{"formula": "As vacancy with added H near the Al2O3/Ga-terminated GaAs(001) interface", "case": "interface 1 (cation-terminated upper (001) face of GaAs under Al2O3), 1.7 Å into GaAs", "xc": "TASK", "remark": "one site in one model; the passivant doesn't stay bonded at the defect; includes a wider rearrangement of the stack; its depth differs with its charge; the same calculation in HSE06 missed its lab check", "transition level above valence band of GaAs (+2/0) [eV]": 0.19, "transition level above valence band of GaAs (0/-2) [eV]": 1.11}